Simulation summary

r2SCAN with half a core hole predicts that an O atom (neighbours Ga at 1.83 Å (which has 4 O), Ga at 1.85 Å (4 O), Zn at 2.14 Å (4 O); 3.19 Å from the defect) at an O vacancy (charge 0; the missing O was bonded to 1 In and 2 Zn; nearest metals Zn at 1.9 Å, Zn at 2.0 Å, Ga at 2.7 Å, In at 2.7 Å and Zn at 3.5 Å) in In-Ga-Zn oxide (amorphous, 1:1:2 metal atomic ratio) (convolved with a 1 eV broadening function, energies calibrated on the observed peak of ZnO) (remark: such values missed their lab check; a learned potential made the glass) has an E_onset (O K-edge, σ = 0.25 Mb) of 532.36 eV, a center of mass of the O K-edge XAS spectrum between 528 and 548 eV of 538.90 eV, an energy position of peak 1 of 4 in the O K-edge X-ray absorption near-edge structure of 534.8 eV, an energy of the 2nd of 4 peaks in the O K-edge XANES of 536.3 eV, an O K-edge absorption peak energy (3rd of 4 peaks) of 539.3 eV and a X-ray absorption peak energy E_p (O K edge, 4th of 4 peaks) of 542.8 eV. r2SCAN with a full core hole predicts that an O atom (of a hydroxyl; neighbours Ga at 1.95 Å (which has 4 O), Zn at 2.00 Å (5 O), Zn at 2.22 Å (4 O); H at 1.003 Å; 1.0 Å from the defect) at interstitial H (charge +1; as a hydroxyl; nearest metals Ga at 2.3 Å, Zn at 2.4 Å, Zn at 2.5 Å, Zn at 2.7 Å and Ga at 2.9 Å) in In-Ga-Zn oxide (amorphous, 1:3:2 metal atomic ratio) (convolved with a 1 eV broadening function, energies calibrated on the observed peak of ZnO) (remark: such values missed their lab check; a learned potential made the glass; includes a lasting rearrangement of the glass) has an E_onset (O K-edge, σ = 0.25 Mb) of 534.04 eV, a center of mass of the O K-edge XAS spectrum between 528 and 548 eV of 539.85 eV, an energy position of peak 1 of 3 in the O K-edge X-ray absorption near-edge structure of 536.1 eV, an energy of the 2nd of 3 peaks in the O K-edge XANES of 539.8 eV and an O K-edge absorption peak energy (3rd of 3 peaks) of 546.5 eV. LAK with a full core hole on r2SCAN geometries gives an O atom (neighbours Ga at 1.81 Å (which has 4 O), In at 2.09 Å (5 O), Zn at 2.18 Å (5 O), In at 2.41 Å (5 O)) in amorphous InGaZnO4 of low density (4.75 g/cm³) (defect-free, quenched sample 8, 1 eV broadening, energy scale calibrated to ZnO's measured peak) (remark: such values missed their lab check; a learned potential made the glass) an E_onset (O K-edge, σ = 0.25 Mb) of 531.78 eV, a center of mass of the O K-edge XAS spectrum between 528 and 548 eV of 538.42 eV, an energy position of peak 1 of 3 in the O K-edge X-ray absorption near-edge structure of 534.6 eV, an energy of the 2nd of 3 peaks in the O K-edge XANES of 537.3 eV and an O K-edge absorption peak energy (3rd of 3 peaks) of 540.2 eV. LAK with a full core hole on r2SCAN geometries gives an O atom (neighbours Ga at 1.83 Å (which has 5 O), Ga at 1.83 Å (5 O), Ga at 2.04 Å (5 O)) in a-InGaO (In:Ga = 1:5) (melt-quench model no. 3, without defects, 1 eV smearing, energy calibration from the experimental ZnO peak position) (remark: such values missed their lab check; a learned potential made the glass) an E_onset (O K-edge, σ = 0.25 Mb) of 532.51 eV, a center of mass of the O K-edge XAS spectrum between 528 and 548 eV of 538.94 eV, an energy position of peak 1 of 3 in the O K-edge X-ray absorption near-edge structure of 535.0 eV, an energy of the 2nd of 3 peaks in the O K-edge XANES of 540.2 eV and an O K-edge absorption peak energy (3rd of 3 peaks) of 544.4 eV.